Simulation summary

Calculations on tetragonal HfGeO4(100) surface [P-421m, no. 113] (6.9 Å film) with HISS yield an ionization potential of 9.5 eV.

Calculations on filled β-Mn-type Pd2Mo3N(001) surface (8.5 Å film) with DFT-HSE06 yield a work function of 4.3 eV.

With DFT-r2SCAN, we obtain for the (110) surface of monoclinic ZrO2 [P21/c] (10.9 Å film) an ionization potential of 6.1 eV.

Calculations on cubic BiPdYb(110) surface [F-43m, no. 216] (9.4 Å film) with DFT-HSE06 yield a work function of 3.8 eV.

With DFT-PBEsol, we obtain for orthorhombic GaIn4P4Sb(010) surface [Imm2, no. 44] (6.3 Å film) a mean distance to the nearest neighbour of 2.518 Å, a distance between the film's outermost nuclei of 5.187 Å and a shortest distance between two atoms of 2.362 Å.

With DFT-PBEsol, we obtain for tetragonal PdIr2Si2(100) surface [P4/mbm, no. 127] (7.0 Å film) a calculated band gap of 0.0 eV.

With DFT-r2SCAN, we obtain for neutral Mo_W (site 3 of 3) in orthorhombic MoW [Amm2, no. 38] (36-atom cell) a mean outward shift of the defect site's first shell of neighbours of -0.002 Å and a largest shift of a host atom of 0.002 Å.

With r2SCAN-L, we obtain for neutral V_Ga (4-fold site) in tetragonal Ga3Ag4MgSr2 [P-4m2, no. 115] (30-atom cell) a density of states within about 0.4 eV of the Fermi level of 0.504 states/eV per atom.

With DFT-HSE06, we obtain for tetragonal VZrGe(001) surface [I4/mmm, no. 139] (21.6 Å film) a density of states within about 0.2 eV of the Fermi level of 0.355 states/eV per atom.

Calculations on monoclinic RuFe11Si2 [Pm, no. 6] (middle pair) with PBEsol+DMFT yield a largest lasting moment of a d shell in the paramagnet of 2.311 μB and a largest instantaneous moment of a d shell of 2.605 μB.

Calculations on hexagonal NbTa2ZrN4(11-20) surface [P-6m2, no. 187] (4.5 Å film) with DFT-r2SCAN yield a surface energy of 2.6 J/m2.

Calculations on Hf_Mo in 2H-MoSe2 (1 in 8) with HSE06+D3(BJ) (remark: doubtful: it includes the strain energy of another functional's geometry) yield a substitution energy of -0.3 eV.

Calculations on tetragonal Mo8Ti(110) surface [I4/mmm, no. 139] (13.3 Å film) with DFT-PBEsol yield a surface energy of 3.1 J/m2.

With r2SCAN+SOC, we obtain for YScGe4 [P2/c] (remark: doubtful: it includes the strain energy of another functional's geometry) a formation energy of -0.5 eV/atom.

With DFT-HSE06, we obtain for Ga_Al (site 4 of 4) in tetragonal Al9Ag2Ti [P4/mmm, no. 123] (11.1% Ga) a density of states within about 0.4 eV of the Fermi level of 0.343 states/eV per atom.

Calculations on neutral V_Y in triclinic YNaP2S6 [P-1, no. 2] (40-atom cell) with DFT-r2SCAN yield a net spin moment of the cell of 1 μB and a largest spin moment on one atom of 0.180 μB.

With DFT-r2SCAN, we obtain for hexagonal AlCrTaC(10-10) surface [P63mc, no. 186] (10.3 Å film) (remark: doubtful: differences from other cells or methods may come from unequal k-meshes, smearings or other settings) a largest spin moment on one atom of 2.750 μB.

With DFT-r2SCAN, we obtain for P substituting for O (site 2 of 2) in GeO2 [I-4] (1 in 24) a net spin moment of the cell of 1 μB and a largest spin moment on one atom of 0.493 μB.

With DFT-r2SCAN, we obtain for S_Se in hexagonal ScSe [P-6m2, no. 187] (1 in 18) a density of states within about 0.4 eV of the Fermi level of 1.004 states/eV per atom.

With r2SCAN+rVV10, we obtain for CoAl3 [P63/mmc] a volume of 14 Å³/atom.

Calculations on the (010) surface of LaGaSe2 [Pmc21] (11.6 Å film) with MS0 yield an ionization potential of 3.3 eV.

Calculations on neutral V_Ir (site 1 of 2) in tetragonal Ir6TaZr [P4/mmm, no. 123] (32-atom cell) with DFT (LDA) yield a density of states within about 0.4 eV of the Fermi level of 0.626 states/eV per atom.

Calculations on neutral V_Te in monoclinic Rb2TeN2 [C2/c, no. 15] (30-atom cell, from the pure elements) with DFT-r2SCAN (remark: doubtful) yield a formation energy of 3.5 eV.

With DFT-PBEsol, we obtain for orthorhombic Co6Hf3B3Si2Ge [Fmm2, no. 42] (remark: doubtful: it relaxed to a cell whose proportions differ from the given one's by over 8%) a volume of 12 Å³/atom.

Calculations on hexagonal AuTi4C2As(11-20) surface [P-6m2, no. 187] (7.7 Å film) with DFT-HSE06 yield a work function of 3.9 eV.

Calculations on monoclinic In5N2P3 [Cm, no. 8] with optB88-vdW yield a calculated band gap of 0.0 eV.

Calculations on monoclinic MnNaRb2O4(010) surface [P21/m, no. 11] (8.9 Å film) with DFT-r2SCAN yield a magnetic moment of 0.2 μB/atom.

With DFT-r2SCAN, we obtain for a sheet of HfZrTi2S8 [C2/m] (1 layer) a hole mass (harmonic mean over directions) of 0.215 m_e.

Calculations on a (100) film of InAlO3 (about 10 Å thick (on the ordered crystal's own axes), with S for the outermost O) with HISS yield an ionization potential of 7.7 eV.

Calculations on tetragonal BiCu2Sc2(101) surface [P4/mbm, no. 127] (5.0 Å film) with MACE-MPA-0 (machine-learned potential) yield a surface energy of 1.1 J/m2.

With DFT-PBEsol, we obtain for cubic BiTi [P213, no. 198] a density of states within about 0.4 eV of the Fermi level of 0.698 states/eV per atom.

Calculations on tetragonal AgAuZr4(110) surface [P4/mmm, no. 123] (9.2 Å film) with DFT-HSE06 yield a work function of 3.8 eV.